crystal & system & functional & remark & result \\
\hline
bare Ru(0001) & HfCl4 adsorbed on a full inhibitor layer of p-toluidine (bound by toluidine → C7H8N* + ½ H2; 1.9 per nm²), 1.57 nm² cell & transition-state theory on optB88-vdW//r²SCAN+rVV10 & not checked against measurements; with estimated vibrations & activation energy for molecular desorption from the Arrhenius equation at 250 °C 1.01 eV; base-10 logarithm of the rate constant for desorption of the intact molecule in s⁻¹ at 150 °C 5.5; base-10 logarithm of the rate constant for desorption of the intact molecule in s⁻¹ at 250 °C 7.8; base-10 logarithm of the rate constant for desorption of the intact molecule in s⁻¹ at 350 °C 9.4 \\
OH-terminated amorphous HfO2 (6.7 OH nm⁻²) & (cyclopentadienyl)indium adsorbed, 1.19 nm² periodic slab model & HSE06-D3(BJ)//r²SCAN+rVV10 & not checked against measurements; one patch of a glass that a learned potential made & adsorption energy for molecular (undissociated) adsorption, negative if favourable -1.03 eV \\
W (110), bare & reaction Mo(NtBu)2(NMe2)2 → Mo(NtBu)2(NMe2)* + NMe2* (Mo(NtBu)2(NMe2)2 = bis(tert-butylimido)bis(dimethylamido)molybdenum) at a full inhibitor layer of aniline (bound by aniline → C6H6N* + ½ H2; 2.7 per nm²), less one molecule per cell,, at a gas pressure of 10 Pa, in a 1.48 nm² simulation cell & transition-state theory on optB88-vdW//r²SCAN+rVV10 & not checked against measurements; an unconfirmed saddle; the product can fall back, so it assumes a further step that takes 1 s; with estimated vibrations & log10 of the site-normalised net rate (s⁻¹) at 150 °C, parallel reactions not considered -4.2; log10 of the site-normalised net rate (s⁻¹) at 250 °C, parallel reactions not considered -6.3; log10 of the site-normalised net rate (s⁻¹) at 350 °C, parallel reactions not considered -8.4 \\
Cu (111), bare & TiI4 adsorbed on a full inhibitor layer of butanethiol (bound by BuSH → C4H9S* + ½ H2; 6.1 per nm²), less one molecule per cell,, 1.48 nm² periodic slab model & optB88-vdW//r²SCAN+rVV10 & not checked against measurements & adsorption energy for molecular (undissociated) adsorption, negative if favourable -1.05 eV \\
SiO2(101) (α-cristobalite, 4.9 single SiOH/nm²) & (1-ethyl-1,4-cyclohexadiene)(ethylbenzene)ruthenium adsorbed, 1.63 nm² periodic slab model & r²SCAN+rVV10 & - & Δμ per cell on adsorption (positive for positive end outward) 0.67 e Å; ZPE correction to the adsorption energy 0.05 eV; ΔS_ads^harm at 250 °C, 1 bar -206 J/(mol K) \\
TiN(111), with a full layer of F in the places of the next N & reaction F* + MoO2Cl2 → MoO2FCl2* (bound by one of its O in the place of that F), 0.93 nm² cell, gas at 10 Pa & transition-state theory on optB88-vdW//r²SCAN+rVV10 & r2SCAN+rVV10 missed its lab check on sticking probabilities; a higher saddle may lie on the way; includes a rearrangement of the surface; the saddle may be that of another motion & Arrhenius Ea of the reaction from the adsorbed state at 250 °C 0.02 eV; decadic logarithm of the rate coefficient in s⁻¹ for reaction out of the adsorbed state at 250 °C 12.8; log10 of the site-normalized forward reaction rate in s⁻¹ at 250 °C, treating the reaction as irreversible 1.2 \\
disordered RuO2 layer on Ru(0001), with 3.8 OH per nm² (a model of ruthenium's native oxide) & bis(ethylcyclopentadienyl)ruthenium adsorbed on a full inhibitor layer of butylphosphonic acid (bound by BuPO3H2 + OH* → PC4H10O3* + H2O; 3.8 per nm²), 1.57 nm² cell & transition-state theory on r²SCAN+rVV10 & not checked against measurements; one patch of a glass that a learned potential made; with estimated vibrations & activation energy for molecular desorption from the Arrhenius equation at 250 °C 0.81 eV; log10 A (s⁻¹), molecular desorption, 250 °C 18.2; base-10 logarithm of the rate constant for desorption of the intact molecule in s⁻¹ at 150 °C 8.6; base-10 logarithm of the rate constant for desorption of the intact molecule in s⁻¹ at 250 °C 10.4; base-10 logarithm of the rate constant for desorption of the intact molecule in s⁻¹ at 350 °C 11.7 \\
OH-terminated amorphous Al2O3 (7.2 OH nm⁻²) & reaction O-[C5H10F3Si]* + MoO2Cl2 → O-MoOCl2(O[C5H10F3Si])* at a full inhibitor layer of (dimethylamino)dimethyl(3,3,3-trifluoropropyl)silane (bound by SiMe2(C2H4CF3)(NMe2) + H* → SiC5H10F3* + C2H7N; 1.8 per nm²), at a gas pressure of 10 Pa, in a 1.11 nm² simulation cell & transition-state theory on rev-vdW-DF2//r²SCAN+rVV10 & not checked against measurements; one patch of a glass that a learned potential made; the slab has a lower form; with estimated vibrations & decadic logarithm of the rate coefficient in s⁻¹ for reaction out of the adsorbed state at 400 °C 2.2 \\